Computed values

## Sr2Ca2SiGe [Pmn21], Sc substituting for Ca (next to 1 Ge and 3 Si), 1 in 8
AM05 results
remark: doubtful: it includes the strain energy of another functional's geometry
substitution energy: 0.37 eV